{"formula": "K2NaBiO4", "sg": "P2/c, #13", "xc": "r2SCAN meta-GGA", "mass density [g/cm^3]": 5.02, "formation energy ΔEcp relative to the most competing phases [meV per atom]": -3, "cohesive energy [eV/atom]": 3.52}
{"formula": "CrTaN2", "sg": "P6_3/mmc, #194", "xc": "r2SCAN meta-GGA", "mass density [g/cm^3]": 10.95, "formation energy ΔEcp relative to the most competing phases [meV per atom]": 59, "cohesive energy [eV/atom]": 6.31, "DOS at EF [per eV per atom]": 0.07}
{"formula": "GdNiP", "sg": "P6_3/mmc, #194", "xc": "r2SCAN meta-GGA", "mass density [g/cm^3]": 7.92, "formation energy ΔEcp relative to the most competing phases [meV per atom]": -64, "cohesive energy [eV/atom]": 5.31, "DOS at EF [per eV per atom]": 0.37}
{"formula": "PaPtSi", "sg": "P-6m2", "xc": "r2SCAN meta-GGA", "mass density [g/cm^3]": 12.91, "formation energy ΔEcp relative to the most competing phases [meV per atom]": 6, "cohesive energy [eV/atom]": 6.59, "DOS at EF [per eV per atom]": 0.95}